{"formula": "aqueous [Ag(C2H3N3)(H2O)2]⁺", "case": "distorted T-shaped, singlet, ligand bound by 1 ring N, protonated at ring N; ligand, in any protonation state: 1,2,4-triazole", "xc": "ωB97M-V/SMD//B3LYP-D4 with no outer waters", "WBI between Ag and the donor N atom in the ligand ring": 0.27, "minimum Ag–water Wiberg bond order": 0.06, "Ag–H₂O Wiberg bond order (highest value)": 0.15}